First-principles data

Within DFT-r2SCAN, AsNi₈Si₂ in #71 is found to have an average Ni Bader charge of -0.10 e, an average Si Bader charge of 0.50 e and an average As Bader charge of -0.21 e.
Within DFT-r2SCAN, Bi₂PtRuZr₂ in #122 is found to have an average Zr Bader charge of 1.61 e, an average Ru Bader charge of -1.28 e, an average Pt Bader charge of -1.61 e and an average Bi Bader charge of -0.17 e.
AlTi₃W in #12 was studied in DFT-r2SCAN, where its average Ti Bader charge equals 0.92 e, its average W Bader charge equals -1.75 e and its average Al Bader charge equals -1.01 e.
Within r2SCAN+rVV10, C₈H₁₀N₂O₂ in #4 is found to have an average C Bader charge of 0.29 e, an average H Bader charge of 0.18 e, an average O Bader charge of -1.22 e and an average N Bader charge of -0.85 e.
FeGeS in #14 was studied in DFT-r2SCAN, where its average Fe Bader charge equals 0.36 e, its average Ge Bader charge equals 0.39 e and its average S Bader charge equals -0.75 e.
Within DFT-r2SCAN, AgFe₄Ti₅ in #123 is found to have an average Ti Bader charge of 1.23 e, an average Fe Bader charge of -1.30 e and an average Ag Bader charge of -0.96 e.
Within DFT-r2SCAN, Ag5Zn in P4/mmm is found to have an average Ag Bader charge of -0.06 e and an average Zn Bader charge of 0.28 e.
Within DFT-r2SCAN, Ca₂Ge₃MnPd₄ in #115 is found to have an average Ca Bader charge of 1.44 e, an average Mn Bader charge of 0.72 e, an average Pd Bader charge of -0.82 e and an average Ge Bader charge of -0.10 e.
CaGeRh₂Si in #107 was studied in DFT-r2SCAN, where its average Ca Bader charge equals 1.42 e, its average Rh Bader charge equals -0.86 e, its average Ge Bader charge equals -0.16 e and its average Si Bader charge equals 0.47 e.
Within r2SCAN+rVV10, Au₅Sb₃Sr₂ in #72 is found to have an average Sr Bader charge of 1.47 e, an average Au Bader charge of -0.67 e and an average Sb Bader charge of 0.13 e.
GaMg₂Rh₄Zr in #123 was studied in DFT-r2SCAN, where its average Mg Bader charge equals 1.59 e, its average Zr Bader charge equals 1.65 e, its average Rh Bader charge equals -1.31 e and its average Ga Bader charge equals 0.41 e.
AuPdZn₂ in #225 was studied in DFT-r2SCAN, where its average Pd Bader charge equals -0.42 e, its average Au Bader charge equals -0.70 e and its average Zn Bader charge equals 0.56 e.
AgF₆SrTl in #102 was studied in DFT-r2SCAN, where its average Tl Bader charge equals 1.93 e, its average Ag Bader charge equals 0.82 e, its average Sr Bader charge equals 1.74 e and its average F Bader charge equals -0.75 e.
C₉H₁₂N₄S in #2 was studied in r2SCAN+rVV10, where its average C Bader charge equals 0.33 e, its average H Bader charge equals 0.10 e, its average N Bader charge equals -1.04 e and its average S Bader charge equals -0.05 e.
EuMgO₆SrW in #216 was studied in DFT-r2SCAN, where its average Sr Bader charge equals 1.64 e, its average Eu Bader charge equals 1.70 e, its average Mg Bader charge equals 1.76 e, its average W Bader charge equals 3.09 e and its average O Bader charge equals -1.36 e.
Within r2SCAN+U, F₆Ni₂Pb in #162 is found to have an average Pb Bader charge of 1.67 e, an average Ni Bader charge of 1.49 e and an average F Bader charge of -0.77 e.
scolecite (CaAl₂Si₃O₁₀·3H₂O) was studied in DFT-r2SCAN, where its average Ca Bader charge equals 1.69 e, its average Al Bader charge equals 2.58 e, its average H Bader charge equals 0.63 e, its average Si Bader charge equals 3.34 e and its average O Bader charge equals -1.59 e.
Ba₃In₉Pd₂ in #71 was studied in DFT-r2SCAN, where its average Ba Bader charge equals 1.20 e, its average Pd Bader charge equals -0.78 e and its average In Bader charge equals -0.23 e.
La₈S₁₁ in #63 was studied in r2SCAN+rVV10, where its average La Bader charge equals 1.85 e and its average S Bader charge equals -1.34 e.
Within r2SCAN+rVV10, AuCeRbS₃ in #63 is found to have an average Rb Bader charge of 0.83 e, an average Ce Bader charge of 1.93 e, an average Au Bader charge of 0.00 e and an average S Bader charge of -0.92 e.
La₅Si₂Sn₂ in #64 was studied in DFT-r2SCAN, where its average La Bader charge equals 1.34 e, its average Sn Bader charge equals -1.72 e and its average Si Bader charge equals -1.62 e.
Within DFT-r2SCAN, Heusler Ni2TiGa in Fm-3m is found to have an average Ni Bader charge of -0.70 e, an average Ti Bader charge of 1.41 e and an average Ga Bader charge of -0.02 e.
Sc₄Zr in #87 was studied in DFT-r2SCAN, where its average Sc Bader charge equals 0.74 e and its average Zr Bader charge equals -2.93 e.
Within r2SCAN+rVV10, K2ZrTeS2 in Cmcm is found to have an average K Bader charge of 0.83 e, an average Zr Bader charge of 2.00 e, an average Te Bader charge of -1.14 e and an average S Bader charge of -1.26 e.